Simulation summary

ordered Hf0.5Zr0.5O2 [Pc], Ga incorporated on the Hf sublattice neighboring W incorporated on the Hf sublattice, polar orthorhombic phase, Hf and Zr in alternate (001) planes, charge 0, spin 1/2, about C1 symmetry, nucleus: Ga with 6 O at 1.93 to 2.25 Å, part of the defect, 3.71 Å from the atom with the most spin by PBEsol on HSE06 geometries (remark: the isotropic part lacks core polarization) → isotropic hyperfine parameter a(⁶⁹Ga) -0.53 MHz, ⁶⁹Ga anisotropic hyperfine parameter b (A∥ = a + 2b) 0.31 MHz
aluminum-doped cubic ZnS (space group F-43m), 6.25% Zn-site substitution, 1.6×10²¹ cm⁻³, periodic charge-neutral doping, pristine r2SCAN lattice constants, SOC not included by TASK on r2SCAN geometries (remark: the same calculation in HSE06 missed its lab check) → theoretical E_g(charged) − E_g(neutral) for the undoped host with as many extra electrons in jellium -0.097 eV
AlN (space group P63mc) doped with 1.3×10²¹ cm⁻³ Sb (2.78% of the N sublattice), periodic charge-neutral doping, pristine r2SCAN lattice constants, SOC not included by LAK on r2SCAN geometries (remark: not checked against measurements) → theoretical mean energy of the in-gap dopant band (VBM = 0) 1.81 eV, theoretical bottom of the impurity band in the band gap, measured from the valence band maximum 1.53 eV, theoretical maximum energy of the in-gap impurity band (IB), referenced to E_v 2.16 eV, occupancy of the in-gap impurity band 100 %, weight of the in-gap impurity states on the Sb site 50 %, percentage of the dopant-induced band in the gap residing on the atoms next to antimony 13 %
H2 adsorbed on Al-terminated γ-TiAl(110) precovered with 7.3 I per nm², 1.37 nm² surface supercell by RPBE//rev-vdW-DF2 (remark: the same calculation in rev-vdW-DF2 missed its lab check on clean surfaces; the surface itself rearranges; the layer rearranges into a lower form than its reference; an adsorbed state may be short-lived; the search may have missed a lower arrangement of the layer; may include a further rebuilding of the surface) → E_ad (negative = bound) 0.00 eV, adsorption energy relative to that on the clean surface (positive = destabilized) 0.00 eV
H_Rh defect 1.2 Å below the Rh(110) surface, H against the vacancy wall, formation of the vacancy counted by r2SCAN+rVV10 on rescaled rev-vdW-DF2 geometries (remark: the same calculation in rev-vdW-DF2 missed its lab check on pure metals) → substitutional formation energy of H on the Rh site relative to ½ H2(g) and bulk Rh 0.99 eV, segregation energy relative to the equivalent site 5.2 Å below the surface (negative if this site is favored) -0.56 eV
Ta [Im-3m], P interstitial, in equilibrium with P2 at 1 bar, compound phases excluded by r2SCAN meta-GGA (remark: not checked against measurements; beyond the dilute limit, so only a formal value) → log10 of the phosphorus solubility (atoms per host atom) at 100 °C 6.2, log10 of the phosphorus solubility (atoms per host atom) at 400 °C 1.4, log10 of the phosphorus solubility (atoms per host atom) at 800 °C -0.8
initially bare α-quartz SiO2(0001), closed by siloxane bridges, after replacing 3.5 O per nm² by S, surface unit cell of 1.44 nm² by RPBE//r2SCAN+rVV10 → surface-modification-induced change in vacuum level relative to the electrostatic potential at the slab center -0.01 eV
uncovered (110) surface of TiO2 with the rutile structure, ordered monolayer of the amine C10H6F17N (R-NH2 → RNH2*, R = 1H,1H,2H,2H-perfluorodecyl), surface density 3.49 molecules per nm², 2 in each cell by optB88-vdW on rev-vdW-DF2 geometries (remark: this kind of calculation missed its lab check; sensitive to the slab's thickness; such changes were mostly too negative) → work function shift relative to the uncoated surface, from the vacuum potential step in the absence of band bending -0.75 eV